Computed values

With PBE, we obtain for the (100) surface of WIrO4 in Cmmm (13.2 Å film) a workfunction of 5.7 eV.